First-principles data

Zr6SiSb2 (#189), (10-10) facet, 19.5-Å-thick slab by r2SCAN meta-GGA => density of states within about 0.2 eV of the Fermi energy 0.588 states/eV per atom
Ir2Co3Ag (#156) by DFT (PBEsol) => E_form 0.2 eV atom⁻¹
ordered Ga2SiSe0.5S0.5 (#82) by r2SCAN meta-GGA => bulk elastic modulus 66 GPa
PbGe2Br6 (#166), neutral Ge-on-Pb antisite defect (GePb), pure-element reservoirs, 36-atom supercell by rVV10 => ΔE_f 0.8 eV
CsCu5Se3 (Pmma), (100) surface, 9.9 Å film by DFT (PBEsol) => CBM depth below vacuum 3.8 eV
CoPt2Cu, film with its surfaces parallel to the (110) planes, ca. 8 Å thick by HSE06 hybrid DFT => density of states within about 0.2 eV of the Fermi energy 0.354 states/eV per atom, spin polarization near E_F -3.26 %, largest atomic spin magnetic moment 2.537 μ_B
Ti2Pd2In (P4/mbm), (100) surface, 3.7 Å film by r2SCAN meta-GGA => density of states within about 0.2 eV of the Fermi energy 1.342 states/eV per atom
Ca2RuRhO6 (C2/m), (110) surface, 5.9 Å film by DFT (PBEsol) => density of states within about 0.2 eV of the Fermi energy 0.401 states/eV per atom, spin polarization near E_F 31.90 %, largest atomic spin magnetic moment 0.695 μ_B
RbCaCO3F (#187), (11-20) facet, 10.2-Å-thick slab by HSE06 hybrid DFT => theoretical VBM–CBM gap 5.4 eV
Ge2Bi2Se5 (P-3m1) by HSE06 hybrid DFT => theoretical VBM–CBM gap 0.8 eV
Hf5Pt3 (#140), neutral Hf vacancy (VHf) (4-fold site), Hf-rich limit, 32-atom supercell by DFT (PBEsol) => ΔE_f 1.7 eV
CeNi4B (#191), neutral B vacancy (VB), pure-element reservoirs, 36-atom supercell by HSE06 hybrid DFT (remark: doubtful: it includes the strain energy of another functional's geometry) => ΔE_f 1.0 eV